DFT results

With r2SCAN+rVV10, we obtain for P4/mmm MnGa(001) on Pm-3m RbCaF3(100) (remark: this method failed a lab check: work of separation) a work per unit area to separate the interface into two free surfaces of 0.495 J/m2.
With r2SCAN+rVV10, we obtain for P-3m1 SnS2(0001) on F-43m YPtSb(110) a work per unit area to separate the interface into two free surfaces of 0.954 J/m2, a shortest film–substrate distance of 2.44 Å and a dipole-induced potential shift at the interface of 1.49 eV.
With r2SCAN+rVV10, we obtain for a film of Pb$_2$ZrTiO$_6$ (110) (I4mm) [perovskite (100)] on TiPtGe (100) (F-43m) a work per unit area to separate the interface into two free surfaces of 2.07 J/m2, a shortest film–substrate distance of 1.90 Å and a dipole-induced potential shift at the interface of -1.53 eV.
With r2SCAN+rVV10 with HSE06 band edges, we obtain for Ag$_3$PO$_4$ (100) (P-43n) on top of PbSe (100) (Fm-3m), fit 2 a VBO (film relative to the substrate) of -1.10 eV and a CBO (film relative to the substrate) of 0.357 eV.